DFT results

Calculations on the SiH3Cl* → SiH2Cl* + H* step on Si-terminated TaSi2(10-12) at a N(CH3)2 precoverage of 3.9 nm⁻² (simulation cell of 1.53 nm² in the surface plane) with rev-vdW-DF2 (remark: this method missed its lab check on clean surfaces' barriers; the saddle has no imaginary mode on a rigid slab; the layer rearranges into a higher form than its reference, and a lower one may exist; it binds differently on the clean surface) yield a change in transition-state energy from the clean surface, with both energies relative to the gas of 0.74 eV.